First-principles data

trilithium vanadate [P-43m] (ion: H, by: interstitial, directions: 3) was studied in a search for hops corrected in HSE06 (with a learned potential, which alone relaxed some or all structures), where its HSE06 3D percolation barrier for interstitial H migration equals 0.19 eV.
Within r2SCAN+rVV10, Cs2HgSnS4 [P2/c] is found to have a magnetization M of 0.00 Bohr magnetons per atom.
ZnBe4Te5 [R3m] was studied in r²SCAN, where its atomic volume equals 23.8 Å^3/atom.
Within r2SCAN+U+rVV10, the (12-2) surface of NaCo2O4 [P21/m] is found to have a surface energy σ of 1.25 J m-2.
TiO [Pmmn] was studied in r²SCAN (remark: the magnetic order is undecided), where its magnetization M equals 0.00 Bohr magnetons per atom.
A (310) slab of OsAlSb [Cmce] was studied in r2SCAN+rVV10, where its surface energy σ equals 1.12 J m-2.
Within r²SCAN, strontium monoxide [P63/mmc] is found to have a ρ_calc of 5.04 g/cm^3, a ΔE vs. competing phases of 48 meV per atom and a cohesion energy of 5.25 eV per atom. Measurements on SrO (Fm-3m) find a cohesive energy of 239.8 kcal/mol (atomization energy per formula unit). Measurements on SrO (rock-salt, Fm-3m) find a density of 5.1 g/cm³.
Within r2SCAN+rVV10, KPtSe2 [I4/mmm] is found to have an atomic volume of 27.8 Å^3/atom.